DFT results

HSE06 on r²SCAN geometries predicts that an O atom (bonded to 2 In and 1 Ga; 3.43 Å from the defect) at interstitial H (charge -1; as a hydroxyl; nearest metals Ga at 2.3 Å, Ga at 2.4 Å, Ga at 2.6 Å, Ga at 3.0 Å and In at 3.3 Å) in amorphous In-Ga oxide (In:Ga = 1:2) (remark: such values missed their lab check; a learned potential made the glass; metals trap two of the electrons, and in HSE06 such forms are almost never as stable as charge +1) has a ¹⁷O QCC (C_Q) of 5.03 MHz.
r2SCAN predicts that an O atom (bonded to 4 In; 3.93 Å from the defect) at an O vacancy with one H 4.6 Å away (charge -1; as H on metal; the missing O was bonded to 3 In and 1 Zn; the metals nearest to the vacant site are In at 1.7 Å, In at 2.3 Å, In at 2.5 Å, In at 2.5 Å and Zn at 3.5 Å) in amorphous In-Zn-O with In:Zn = 1:1 (remark: such values missed their lab check; a learned potential made the glass; it may ionize in a larger cell; metals trap two of the electrons, and in HSE06 such forms are almost never as stable as charge +1) has a ¹⁷O QCC (C_Q) of -1.39 MHz and an asymmetry parameter η of the electric field gradient tensor of 0.06.
r2SCAN predicts that an O atom (bonded to 2 Ga and 1 Zn; 2.52 Å from the defect) at an O vacancy holding two H (charge +2; as one H on metal and a hydroxyl; the missing O was bonded to 3 Ga and 1 Zn; nearest metals Ga at 1.8 Å, Ga at 2.0 Å, Ga at 2.4 Å, Zn at 2.7 Å and Ga at 3.5 Å) in a-InGaZnO (In:Ga:Zn = 1:4:1) (remark: such values missed their lab check; a learned potential made the glass) has a ¹⁷O QCC (C_Q) of 6.20 MHz and an asymmetry parameter η of the electric field gradient tensor of 0.53.
LAK on r²SCAN geometries predicts that an O atom (bonded to 3 Ga; 3.85 Å from the defect) at an O vacancy (charge +2; the missing O was bonded to 3 Ga; nearest metals Ga at 1.8 Å, Ga at 2.4 Å, Ga at 2.6 Å, Ga at 2.9 Å and Ga at 3.3 Å) in amorphous Ga-Zn-O with Ga:Zn = 5:1 (remark: such values missed their lab check; a learned potential made the glass; includes a lasting rearrangement of the glass) has a ¹⁷O QCC (C_Q) of 5.62 MHz.
r2SCAN predicts that an O atom (bonded to 3 In and 1 Zn; 3.29 Å from the defect) at an O vacancy (charge 0; the missing O was bonded to 2 In and 1 Ga; nearest metals In at 1.6 Å, Ga at 1.7 Å, In at 2.2 Å, In at 3.1 Å and Zn at 3.5 Å) in amorphous In-Ga-Zn oxide (In:Ga:Zn = 3:1:1) (remark: such values missed their lab check; a learned potential made the glass) has a ¹⁷O QCC (C_Q) of -1.67 MHz and an asymmetry parameter η of the electric field gradient tensor of 0.37.
HSE06 on r²SCAN geometries gives an O atom (bonded to 3 In at 2.05 to 2.10 Å) in a-InGaZnO (In:Ga:Zn = 2:1:3) (defect-free, melt-quenched sample 7) (remark: such values missed their lab check; a learned potential made the glass) a ¹⁷O QCC (C_Q) of 5.82 MHz.
HSE06 on r²SCAN geometries gives an O atom (bonded to 1 Ga and 3 Zn at 1.89 to 2.02 Å) in amorphous Ga-Zn-O with Ga:Zn = 1:1 (defect-free, melt-quenched sample 8) (remark: such values missed their lab check; a learned potential made the glass) a ¹⁷O QCC (C_Q) of -2.69 MHz.
r2SCAN predicts that an O atom (of a hydroxyl; neighbours Zn at 1.95 Å (which has 4 O), Zn at 1.95 Å (4 O), In at 2.64 Å (4 O); H at 0.979 Å; 0.98 Å from the defect) at interstitial H (charge -1; as a hydroxyl; nearest metals Zn at 2.3 Å, Zn at 2.4 Å, Ga at 2.6 Å, Zn at 2.8 Å and Ga at 3.1 Å) in a-InGaZnO (In:Ga:Zn = 1:2:1) (remark: such values missed their lab check; a learned potential made the glass; metals trap two of the electrons, and in HSE06 such forms are almost never as stable as charge +1; the sign means little, as η is near 1) has a ¹⁷O QCC (C_Q) of 5.94 MHz and an asymmetry parameter η of the electric field gradient tensor of 0.80.
HSE06 on r²SCAN geometries predicts that an O atom (bonded to 2 In and 1 Ga; 2.69 Å from the defect) at interstitial H (charge +1; as a hydroxyl; nearest metals Ga at 2.5 Å, In at 2.6 Å, Ga at 2.6 Å, In at 2.7 Å and In at 2.8 Å) in amorphous In-Ga-Zn oxide (In:Ga:Zn = 3:2:1) (remark: such values missed their lab check; a learned potential made the glass) has a ¹⁷O QCC (C_Q) of 5.04 MHz.
HSE06 on r²SCAN geometries gives an O atom (bonded to 3 Ga at 1.85 to 1.99 Å) in amorphous Ga2O3 (defect-free, quenched sample 7) (remark: such values missed their lab check; a learned potential made the glass) a ¹⁷O QCC (C_Q) of 5.25 MHz.
r2SCAN gives an O atom (bonded to 4 In; 3.88 Å from the defect) at interstitial H (charge -1; as a hydroxyl; nearest metals In at 2.4 Å, Ga at 2.6 Å, In at 2.6 Å, In at 2.7 Å and In at 2.8 Å) in amorphous In-Ga-O with In:Ga = 3:1 (remark: such values missed their lab check; a learned potential made the glass; it may ionize in a larger cell; metals trap two of the electrons, and in HSE06 such forms are almost never as stable as charge +1) a ¹⁷O QCC (C_Q) of -2.20 MHz and an asymmetry parameter η of the electric field gradient tensor of 0.70.
r2SCAN gives an O atom (bonded to 2 In and 2 Ga at 1.89 to 2.31 Å) in amorphous In-Ga-O with In:Ga = 2:1 (defect-free, melt-quenched sample 6) (remark: such values missed their lab check; a learned potential made the glass) a ¹⁷O QCC (C_Q) of 2.42 MHz and an asymmetry parameter η of the electric field gradient tensor of 0.13.
LAK on r²SCAN geometries gives an O atom (bonded to 2 In and 1 Ga; 3.85 Å from the defect) at an O vacancy (charge 0; the missing O was bonded to 4 In; nearest metals In at 1.8 Å, In at 2.0 Å, In at 2.4 Å, In at 2.7 Å and In at 3.9 Å) in amorphous In-Ga-Zn oxide (In:Ga:Zn = 10:1:1) (remark: such values missed their lab check; a learned potential made the glass) a ¹⁷O QCC (C_Q) of 5.19 MHz.
r2SCAN predicts that an O atom (bonded to 2 In and 2 Zn at 1.96 to 2.39 Å) in amorphous In-Zn oxide (In:Zn = 5:1) (defect-free, quenched sample 4) (remark: such values missed their lab check; a learned potential made the glass; the sign means little, as η is near 1) has a ¹⁷O QCC (C_Q) of 1.51 MHz and an asymmetry parameter η of the electric field gradient tensor of 0.95.
LAK on r²SCAN geometries predicts that an O atom (bonded to 1 In, 1 Ga and 2 Zn; 2.81 Å from the defect) at an O vacancy (charge +2; the missing O was bonded to 1 Ga and 2 Zn; nearest metals Zn at 2.2 Å, Ga at 2.7 Å, Zn at 2.8 Å, Zn at 3.0 Å and Ga at 3.5 Å) in amorphous InGaZnO4 (cooled at 3 K/ps) (remark: such values missed their lab check; a learned potential made the glass; includes a lasting rearrangement of the glass) has a ¹⁷O QCC (C_Q) of 3.84 MHz.
r2SCAN gives an O atom (bonded to 1 Ga and 2 Zn at 1.80 to 1.94 Å) in a-InGaZnO (In:Ga:Zn = 1:3:6) (defect-free, melt-quenched sample 7) (remark: such values missed their lab check; a learned potential made the glass) a ¹⁷O QCC (C_Q) of 5.05 MHz and an asymmetry parameter η of the electric field gradient tensor of 0.44.
LAK on r²SCAN geometries gives an O atom (bonded to 3 In and 1 Zn; 2.87 Å from the defect) at an O vacancy holding one H (charge -1; as H on metal; the missing O was bonded to 2 In, 1 Ga and 1 Zn; nearest metals Zn at 2.0 Å, In at 2.2 Å, In at 2.3 Å, Ga at 2.5 Å and Ga at 3.3 Å) in a-InGaZnO (In:Ga:Zn = 4:1:1) (remark: such values missed their lab check; a learned potential made the glass; it may ionize in a larger cell; metals trap two of the electrons, and in HSE06 such forms are almost never as stable as charge +1) a ¹⁷O QCC (C_Q) of 3.57 MHz.
HSE06 on r²SCAN geometries gives an O atom (bonded to 4 Zn; 2.78 Å from the defect) at interstitial H (charge +1; as a hydroxyl; nearest metals Zn at 2.3 Å, Zn at 2.5 Å, Zn at 2.5 Å, Zn at 2.6 Å and Zn at 2.7 Å) in amorphous Ga-Zn oxide (Ga:Zn = 1:5) (remark: such values missed their lab check; a learned potential made the glass) a ¹⁷O QCC (C_Q) of 2.66 MHz.
LAK on r²SCAN geometries gives an O atom (bonded to 4 Zn; 3.85 Å from the defect) at interstitial H (charge -1; as a hydroxyl; nearest metals Zn at 2.3 Å, Zn at 2.5 Å, Zn at 2.5 Å, Zn at 2.5 Å and In at 2.8 Å) in amorphous In-Zn oxide (In:Zn = 1:5) (remark: such values missed their lab check; a learned potential made the glass; it may ionize in a larger cell; metals trap two of the electrons, and in HSE06 such forms are almost never as stable as charge +1; includes a lasting rearrangement of the glass) a ¹⁷O QCC (C_Q) of -2.75 MHz.
r2SCAN gives an O atom (bonded to 3 Ga; 2.74 Å from the defect) at an O vacancy (charge +2; the missing O was bonded to 3 Ga; nearest metals Ga at 2.3 Å, Ga at 2.4 Å, Ga at 2.7 Å, Zn at 2.9 Å and Ga at 3.1 Å) in amorphous Ga-Zn-O with Ga:Zn = 2:1 (remark: such values missed their lab check; a learned potential made the glass; includes a lasting rearrangement of the glass) a ¹⁷O QCC (C_Q) of 5.70 MHz and an asymmetry parameter η of the electric field gradient tensor of 0.82.
HSE06 on r²SCAN geometries gives an O atom (bonded to 1 In and 3 Zn; 2.72 Å from the defect) at an O vacancy with one H 2.8 Å away (charge -1; as H on metal; the missing O was bonded to 1 In, 1 Ga and 2 Zn; the metals nearest to the vacant site are Ga at 1.5 Å, In at 1.8 Å, Zn at 2.7 Å, Zn at 2.9 Å and Zn at 3.0 Å) in a-InGaZnO (In:Ga:Zn = 3:1:2) (remark: such values missed their lab check; a learned potential made the glass; it may ionize in a larger cell; metals trap two of the electrons, and in HSE06 such forms are almost never as stable as charge +1) a ¹⁷O QCC (C_Q) of 3.38 MHz.
r2SCAN gives an O atom (bonded to 1 In and 2 Ga; 2.82 Å from the defect) at interstitial H (charge -1; as H on metal; nearest metals Ga at 1.5 Å, Ga at 2.6 Å, Ga at 2.7 Å, In at 2.8 Å and Ga at 3.1 Å) in amorphous In-Ga-O with In:Ga = 1:5 (remark: such values missed their lab check; a learned potential made the glass; usually not the lowest form at this charge; includes a lasting rearrangement of the glass; the sign means little, as η is near 1) a ¹⁷O QCC (C_Q) of 4.84 MHz and an asymmetry parameter η of the electric field gradient tensor of 0.92.
HSE06 on r²SCAN geometries predicts that an O atom (bonded to 1 In and 3 Ga at 1.91 to 2.18 Å) in a-InGaZnO (In:Ga:Zn = 2:3:1) (defect-free, melt-quenched sample 8) (remark: such values missed their lab check; a learned potential made the glass) has a ¹⁷O QCC (C_Q) of -2.89 MHz.
LAK on r²SCAN geometries gives an O atom (bonded to 1 Ga and 2 Zn; 3.98 Å from the defect) at an O vacancy (charge 0; the missing O was bonded to 2 Ga and 1 Zn; nearest metals Ga at 1.5 Å, Ga at 1.6 Å, Zn at 1.9 Å, Ga at 3.5 Å and Zn at 3.5 Å) in a-InGaZnO (In:Ga:Zn = 1:3:2) (remark: such values missed their lab check; a learned potential made the glass) a ¹⁷O QCC (C_Q) of -2.93 MHz.